trigonal HfTiBe2Si2 (space group P-3m1) was studied in DFT (r2SCAN), where its computed E_g equals 0.00 eV. Within r²SCAN+rVV10, rhombohedral (NO)(PF6) (nitrosyl hexafluorophosphate) (space group R3) is found to have a formation energy per atom of -2.14 eV per atom. ilmenite-type LiNbO3 (space group R-3) was studied in r²SCANh, where its computed E_g equals 5.33 eV. Experimentally, LiNbO3 (R3c) has an optical gap of 3.9 eV (single crystal). Within Meep, on r²SCAN+rVV10, HgWS2 (space group P-3m1) is found to have an image contrast of the mask's dense lines of 96.7 % and a two-pitch best-focus delta of the mask of 5.7 nm.